Computed values

We ran HSE06 on SrAl2TiO6 [C2/c] and found that its calculated least direct gap is 5.88 eV and its calculated band gap with spin-orbit coupling is 5.80 eV. We ran HSE06 on V2HgRb2O7 [R-3m, rhombohedral] and found that its calculated least direct gap is 4.69 eV, its calculated band gap with spin-orbit coupling is 4.53 eV and its calculated least direct gap with spin-orbit coupling is 4.62 eV.